| compound | space group | system | theory | remark | result |
|---|---|---|---|---|---|
| Zr2Pd3NiAl2 | P3m1 | (11-20)-oriented surface, 6.3 Å film | SOGGA | - | electron work function 4.33 eV |
| NaAgC2 | P4/mmm | neutral silver self-interstitial, 32-atom cell | HLE17 | doubtful | total magnetization of the cell 0.331 μB; highest spin magnetic moment among all atomic sites 0.053 μB |
| TaN | P-62m | (10-10) surface, 16.5 Å film | r2SCAN meta-GGA | - | mean NN distance 2.084 angstrom; extent of the slab's atomic coordinates along the surface normal 14.69 angstrom; smallest interatomic separation 2.041 angstrom |
| MgRh2Si | Fm-3m | - | PBEsol+DMFT | - | largest screened d-shell local moment in the paramagnetic phase 0.023 μB; maximum equal-time d-shell moment 1.091 μB; ratio of the quasiparticle effective mass to the band mass 1.078 |